Calculated properties

* NbTaAl₆ in C2/m: DFT-PBEsol density of states within about 0.2 eV of the Fermi level 0.162 states/eV per atom, shear modulus (Hill average) 110.3 GPa, Young's modulus (Hill average) 260.6 GPa, Poisson's ratio (Hill average) 0.182, longitudinal speed of sound in a polycrystal 6.995 km/s, transverse speed of sound in a polycrystal 4.363 km/s
* TaNbPd2 in P4mm, on the lattice of TaVPd2: DFT-PBEsol density of states within about 0.2 eV of the Fermi level 0.655 states/eV per atom, mean Fermi velocity 4.112 10⁵ m/s
* Pd₂AuIn₂ in P3m1: DFT (LDA) density of states within about 0.2 eV of the Fermi level 0.397 states/eV per atom
* Pt₃Al in Fm3̄m: DFT-HSE06 density of states within about 0.2 eV of the Fermi level 0.395 states/eV per atom, mean Fermi velocity 6.303 10⁵ m/s
* PdSnTe2 in R-3m: DFT (LDA) density of states within about 0.2 eV of the Fermi level 0.541 states/eV per atom, mean Fermi velocity 8.496 10⁵ m/s
* HfCoNiSi₃ in R3m, at a pressure of 6 GPa: r²SCAN-L density of states within about 0.2 eV of the Fermi level 0.327 states/eV per atom
* Y₂ZrN₃ in P3̄m1, at a pressure of 8 GPa: DFT-HSE06 density of states within about 0.2 eV of the Fermi level 0.156 states/eV per atom
* SrGa₃ in R3̄m: DFT-r2SCAN density of states within about 0.2 eV of the Fermi level 0.293 states/eV per atom, mean Fermi velocity 8.037 10⁵ m/s, Drude plasma energy (mean over directions) 4.781 eV, Drude plasma energy (in the basal plane) 5.021 eV, Drude plasma energy (along c) 4.259 eV, resistivity times mean free path, ρλ (mean over directions) 18.82 10⁻¹⁶ Ω m²
* NbRh3Ge2 in P4/mmm: LAK density of states within about 0.2 eV of the Fermi level 0.767 states/eV per atom
* BiPTe in C2/m, at a pressure of 1 GPa: rev-vdW-DF2 (remark: doubtful) density of states within about 0.2 eV of the Fermi level 0.522 states/eV per atom
* Ir₅Pt₃ in P4/mmm, at a pressure of 5 GPa: DFT-PBEsol density of states within about 0.2 eV of the Fermi level 1.224 states/eV per atom
* Ca₂MgPd₂ in Immm, biaxial ε∥ = +0.8%, (001) plane: AM05 density of states within about 0.2 eV of the Fermi level 0.422 states/eV per atom
* tungsten phosphide in P6₃/mmc, initial structure: wurtzite: DFT (LDA) density of states within about 0.2 eV of the Fermi level 0.949 states/eV per atom, mean Fermi velocity 4.030 10⁵ m/s
* FeB-type hafnium monosilicide, under +1.12% shear between [010] and [100]: DFT-PBEsol density of states within about 0.2 eV of the Fermi level 0.222 states/eV per atom, energy relative to the unstrained cell 1.026 meV/atom, shear stress 1.761 GPa
* MgHf₃O₄ in Pm3̄m: DFT-HSE06 density of states within about 0.2 eV of the Fermi level 0.476 states/eV per atom
* Pt₂PdSi in Fmmm, lattice fixed to that of Pt₂PdAl: DFT-r2SCAN density of states within about 0.2 eV of the Fermi level 0.235 states/eV per atom
* CdPtSn₂O₆ in Cmmm, at a pressure of 3 GPa: OFR2 density of states within about 0.2 eV of the Fermi level 0.070 states/eV per atom
* Ta₂WVC₄ in Pmm2: DFT (LDA) density of states within about 0.2 eV of the Fermi level 0.756 states/eV per atom
* LaTaAs in P4/nmm, lattice fixed to that of LaZrAs: SCAN density of states within about 0.2 eV of the Fermi level 1.058 states/eV per atom
* Ti₂NbAu in Fm3̄m: optB86b-vdW density of states within about 0.2 eV of the Fermi level 0.662 states/eV per atom, mean Fermi velocity 2.861 10⁵ m/s
* Pt₃SSe₂Te₃ in P3m1: r²SCAN+rVV10 (remark: doubtful) density of states within about 0.2 eV of the Fermi level 0.265 states/eV per atom
* SnGe in F4̄3m, +4.5% biaxial strain parallel to (001), zero out-of-plane strain: DFT (LDA) density of states within about 0.2 eV of the Fermi level 0.093 states/eV per atom, energy relative to the unstrained cell 37.91 meV/atom, mean in-plane stress, positive in tension 4.553 GPa
* Ba₂SnGe in Amm2: DFT-PBEsol density of states within about 0.2 eV of the Fermi level 0.387 states/eV per atom, mean Fermi velocity 3.016 10⁵ m/s, shear modulus (Hill average) 17.48 GPa, Young's modulus (Hill average) 44.46 GPa, Drude plasma energy (mean over directions) 1.929 eV, resistivity times mean free path, ρλ (mean over directions) 53.74 10⁻¹⁶ Ω m²
* Ti₃NbGa₂N₂ in P3m1: SG4 density of states within about 0.2 eV of the Fermi level 0.481 states/eV per atom